Computed values

1. hydroxylated monoclinic HfO2(-111), with 2.3 terminal OH and 2.3 bridging OH per nm², reaction O-H* + Ru(EtCp)2 → O-Ru(EtCp)* + EtCpH (Ru(EtCp)2 = bis(ethylcyclopentadienyl)ruthenium), 1.31 nm² cell: rev-vdW-DF2//r2SCAN+rVV10 (remark: r2SCAN+rVV10 missed its lab check on barriers) ΔE‡ (from the adsorbed state) 1.98 eV, apparent activation energy relative to the separated reactants 1.11 eV
2. Cu2O(100) with 5.6 bridging OH per nm² (a model of copper's native oxide), carrying the product of O-H* + MoOCl4 → O-MoOCl3* + HCl, reaction MoOCl3* + H2 → MoHCl3(OH)*, 1.43 nm² cell: HSE06-D3(BJ)//r2SCAN+rVV10 (remark: not checked against measurements; its electronic state is in doubt; the precursor's own reaction is doubtful) ΔE‡ (from the adsorbed state) 1.76 eV, apparent activation energy relative to the separated reactants 1.64 eV, adsorbed-product state energy with respect to the isolated reactants 0.67 eV
3. amorphous WO3 surface bearing 4.1 OH groups per square nanometer, a model of the native oxide on W metal, reaction Mo(cht)(CO)3 → C10H7MoO3* + H* (by C-H scission; Mo(cht)(CO)3 = tricarbonyl(cycloheptatriene)molybdenum), 1.46 nm² supercell: optB88-vdW//r2SCAN+rVV10 (remark: r2SCAN+rVV10 missed its lab check on barriers; a higher saddle may lie on the way; an unconfirmed saddle; one patch of a glass that a learned potential made) ΔE‡ (from the adsorbed state) 2.19 eV, apparent activation energy relative to the separated reactants 1.14 eV
4. product state of O-H* + CoCp(CO)2 → O-Co(CO)2* + CpH on a-SiO2 at 4.1 OH nm⁻², reaction Co(CO)2* + H2 → CoH(CO)2* + H* (with that H on an atom that held the fragment), 1.45 nm² supercell: ωB97M-V//r2SCAN+rVV10 (remark: not checked against measurements; a higher saddle may lie on the way; a lower path may exist; one patch of a glass that a learned potential made; other bonds change too; the precursor's own reaction is doubtful; the slab has a lower form) ΔE‡ (from the adsorbed state) 0.94 eV, apparent activation energy relative to the separated reactants 0.90 eV
5. bare Ru(0001), reaction C12H28NSi* → CH2* + C11H26NSi* at a full inhibitor layer of (dimethylamino)dimethyl(octyl)silane (bound by SiMe2(nOct)(NMe2) → SiC12H28N* + ½ H2; 1.9 per nm²), 1.57 nm² cell: r2SCAN+rVV10 (remark: this method missed its lab check on layers' densities and losses; some of the layer's molecules broke further as it was packed; the reference surface relaxed to a lower form) activation energy 0.30 eV
6. amorphous InGaZnO4 with 6.9 OH per nm², reaction Ru(PhEt)(Et-chd) → Ru(PhEt)* + Et-chd (Ru(PhEt)(Et-chd) = (1-ethyl-1,4-cyclohexadiene)(ethylbenzene)ruthenium), 1.16 nm² cell: optB88-vdW//r2SCAN+rVV10 (remark: r2SCAN+rVV10 missed its lab check on barriers; a lower path may exist; crowded by its periodic images; one patch of a glass that a learned potential made; the saddle may be that of another motion; the slab has a lower form) ΔE‡ (from the adsorbed state) 1.54 eV
7. amorphous MoO3 with 4.1 OH per nm² (a model of molybdenum's native oxide), carrying the product of O-H* + Ru(EtCp)(NC4H4) → O-Ru(EtCp)* + pyrrole, reaction Ru(EtCp)* + H2 → RuH(EtCp)* + H* (with that H on an atom that held the fragment), 1.46 nm² cell: rev-vdW-DF2//r2SCAN+rVV10 (remark: not checked against measurements; from a constrained structure, not a true saddle; one patch of a glass that a learned potential made; the precursor's own reaction is doubtful) ΔE‡ (from the adsorbed state) 0.72 eV, apparent activation energy relative to the separated reactants 0.63 eV
8. Si(100)-(2×1), with one H on each dimer atom, reaction SnCl4 → SnCl3* + Cl*, 1.18 nm² cell: r2SCAN+rVV10 (remark: this method missed its lab check on barriers; an approximate top, which may be no true saddle) ΔE‡ (from the adsorbed state) 1.36 eV, apparent activation energy relative to the separated reactants 0.98 eV